DFT results

| formula | symmetry | case | functional | calculated ε(lowest unoccupied) − ε(highest occupied) [eV] |
|---|---|---|---|---|
| Al2Ga2InAs5 | R3m, no. 160 | Sn incorporated on the Ga sublattice (SnGa) (site 1 of 2), with 16.7% tin | PBEsol | 0.000 |
| SnSi4Ge5 | Cm, no. 8 | neutral vacant Si site (VSi) (site 2 of 2), periodic cell with 30 atoms | PBEsol | 0.000 |
| TaBGe2 | P3m1, no. 156 | Ga incorporated on the Ge sublattice (GaGe) (7-fold site), substituted fraction x = 1/18 | PBEsol | 0.000 |
| HgZnSTe | Pmm2, no. 25 | As incorporated on the Te sublattice (AsTe), substituted fraction x = 1/8 | r²SCAN | 0.000 |
| Co4GeSi3 | R3, no. 146 | - | LDA | 0.000 |
| Se | P3121, no. 152 | substitutional Sb (SbSe), with 3.7% antimony | PBE+D3(BJ) | 0.000 |
| HgLiP | R3m, no. 160 | +3% biaxial strain in the (111) plane | PBE+D3(BJ) | 0.129 |
| ZrSnS4 | P2/m | Te substituting for S (next to 1 Sn and 2 Zr), 1 in 16 | r2SCAN+rVV10 | 0.125 |